Task: estimate the PBE0-D3(BJ)//ωB97X-D3(BJ) result for the gas-phase dissociative electron attachment e⁻ + Ru(CO)2(PH3) → Ru(CO)(PH3)⁻ + CO (remark: not checked against measurements).
Answer: 0 K thermochemical threshold energy 1.05 eV

Task: estimate the HSE06 result for wurtzite Al₀.₆₇Sc₀.₃₃N with Zn on 12.5% of the cation sites and compensating vacancies on 4.17% of the N sites (σ = 0, monodomain, single SQS configuration, Al₂₆Sc₁₆Zn₆N₄₆) (remark: the same calculation in r2SCAN+rVV10 missed its lab check).
Answer: piezoelectric modulus d33 25.7 pm/V, piezoelectric modulus d31 -9.0 pm/V, piezoelectric modulus d15 -2.5 pm/V and clamped-film piezoelectric coefficient d33,f along c 13.86 pm/V